Computed values

According to r2SCAN+rVV10, a free-standing (110) film of 6 cation layers cut from polar orthorhombic (Pca21) Hf0.5Zr0.5O2 (polar axis c, Hf and Zr in alternate planes, bare) (remark: not checked against measurements) has a cation interlayer distance d_1,2, counted from the surface and averaged over the two sides of the slab of 1.280 Å, a cation interlayer distance d_2,3, counted from the surface and averaged over the two sides of the slab of 2.256 Å and a cation interlayer distance d_3,4, counted from the surface and averaged over the two sides of the slab of 1.423 Å.